Simulation summary

formula & symmetry & method & result \\
\hline
SrIrSn2 & #63 & r²SCAN & E_f -0.61 eV/atom \\
Nb4GeC2Sb & #187 & r²SCAN & Im ε_inter at ħω = 3 eV 16; Im ε_inter at ħω = 5 eV 11 \\
CsAu3Se2 & #164 & r2SCAN+rVV10 & ⟨V_Bader⟩(Cs) 36.9 Å3; ⟨V_Bader⟩(Au) 28.4 Å3; ⟨V_Bader⟩(Se) 26.8 Å3 \\
Na2CaHfH8 & #82 & r²SCAN & 5d-projected electron count per Hf site in the occupied bands 2.9; mean energy of the filled hafnium 5d states measured from the valence band edge -1.02 eV; 1s-projected electron count per H site in the occupied bands 1.4; mean energy of the filled hydrogen 1s states measured from the valence band edge -1.37 eV \\
Sr2CrSbO6 & P21/c & r2SCAN+U & magnetic moment per atom 0.00 μB per atom \\
Nb2Mn3Ge & P63/mmc & r²SCAN & magnetic moment per atom 0.00 μB per atom \\
Heusler TmPd2In & - & r²SCAN & lightness in the CIE L*a*b* color space 80; a* 3; CIE b* 37; colour coordinate C* (CIELAB) 37 \\
Sb2Se3 & #12 & r2SCAN+rVV10 & average QTAIM charge of Sb 0.97 e; average QTAIM charge of Se -0.65 e \\
LaFePdSb2 & #11 & r²SCAN & ⟨V_Bader⟩(La) 22.9 Å3; ⟨V_Bader⟩(Fe) 15.0 Å3; ⟨V_Bader⟩(Pd) 20.8 Å3; ⟨V_Bader⟩(Sb) 26.5 Å3 \\
AgP15 & #2 & r2SCAN+rVV10 & in-plane conduction-band effective mass 0.85 mₑ; density-of-states mass of conduction electrons 1.0 mₑ; conduction-band effective DOS at room temperature 2.5e+19 per cm³; energy difference between the first and second conduction bands 0.12 eV; valence-band hole effective mass 0.83 mₑ; in-plane hole effective mass m*h,∥ 0.77 mₑ \\
RbCoRuF6 & #2 & r2SCAN+U shifted to the HSE06 gap & n(0) 1.57; ε∞ 2.47; refractive index at 589 nm 1.60; long-wavelength Δn 0.032; refractive-index anisotropy at 589 nm 0.064; photon energy at which the direct absorption coefficient reaches 1 μm⁻¹ 2.59 eV \\
Zr2GeSi & P21/m & r²SCAN & Im ε_inter at ħω = 0.5 eV 57; Im ε_inter at ħω = 0.75 eV 45; Im ε_inter at ħω = 1 eV 36; Im ε_inter at ħω = 1.25 eV 26; Im ε_inter at ħω = 1.5 eV 22; Im ε_inter at ħω = 2 eV 18 \\